Calculated properties

formula, symmetry, system, functional, frequency of the lowest Γ-point optical mode (negative values denote imaginary frequencies) [1/cm]
Hf3ZrN4, Cmmm, -, PET-MAD-S 1.6 (machine-learned potential), 108.0
Bi2STe2, -, "2D form, +3.6% uniaxial strain along a shortest lattice vector, other dimensions held", DFT-PBE, 31.10
SrAu2 intermetallic, P6/mmm, -0.5% biaxial strain in the (0001) plane, DFT-r2SCAN, 48.28
rutile germanium oxide, P42/mnm, +2% uniaxial strain along [001], DFT-PBEsol, 154.5
InAlNSb, P3m1, -, DFT-PBEsol, 60.58
titanium orthosilicate (TiSiO4), Pmma, -, rigid-ion Morse (force field), -56.82
FePt2Ni intermetallic, Pmmm, -, SevenNet-l3i5 (machine-learned potential), 62.66
6H-barium titanium oxide, -, +2% uniaxial strain along [1-100], DFT-PBE, -188.5